First-principles data

When RuY2LaCa (P4/mmm) is calculated with AM05, the DOS within ~0.4 eV of EF is 1.032 states/eV per atom.
We ran r2SCAN+rVV10 on Mn substituting for Co (next to 2 Co, 4 Cr and 6 Hf) in HfCrCo (Amm2) (1 in 12) and found that its DOS within ~0.4 eV of EF is 1.004 states/eV per atom.
We ran r²SCAN on Ca substituting for Sr in SrPdSn3 (I4mm) (1 in 5) and found that its a is 4.801 Å, its c is 11.37 Å, its average nearest-neighbor distance at the 17-coordinate dopant site is 3.698 Å and its change in cell volume per atom is -0.554 %.
We ran LDA on Sb2ScBiSe3Te3 (Pm) (remark: doubtful: it includes the strain energy of another functional's geometry) and found that its mixing enthalpy with respect to R3m Sb2Sc2Se3Te3 and R3m Sb2Bi2Se3Te3 is 5.293 meV/atom.
When a nickel atom occupying an iridium lattice site (Ni_Ir) in IrZrP (P31m) (sublattice concentration 1/9) is calculated with HSEsol, the DOS within ~0.4 eV of EF is 0.370 states/eV per atom.
When BiNiF5 (C2/c) is calculated with BEEF-vdW (remark: not the ground state), the highest spin moment of any atom is 1.705 μB.
We ran r2SCAN+rVV10 on Rh3Mn2Mg(101) surface (P4/mmm) (film thickness 11.4 Å) (remark: doubtful: it includes the strain energy of another functional's geometry) and found that its surface energy γ is 2.31 J/m2.
When Co4RhIr3(11-20) surface (R3m) (film thickness 6.6 Å) is calculated with GGA-PBEsol, the surface energy γ is 2.85 J/m2.
When a tellurium atom occupying an iodine lattice site (Te_I) in SrHOI (P63mc) (sublattice concentration 1/8) is calculated with HSE06+SOC, the calculated widest gap in the density of states around EF is 2.442 eV, the net magnetic moment of the simulation cell (spin only) is 0.996 μB, the highest spin moment of any atom is 0.530 μB and the largest absolute orbital contribution to an atom's magnetic moment is 0.453 μB.
When Au2Pt7(0001) surface (P-31m) (film thickness 20.6 Å) is calculated with r²SCAN, the DOS within ~0.2 eV of EF is 1.299 states/eV per atom.
We ran GGA-PBEsol on B1 KI and found that its bulk modulus K is 13 GPa. Measurements on it find a bulk modulus of 11.51 GPa (NaCl structure, ultrasonic).
When a copper atom occupying a zinc lattice site (Cu_Zn) (site 3 of 3) in Zn6CdO7 (Imm2) (sublattice concentration 1/12) is calculated with r2SCAN+D4, the net magnetic moment of the simulation cell (spin only) is 1 μB and the highest spin moment of any atom is 0.657 μB.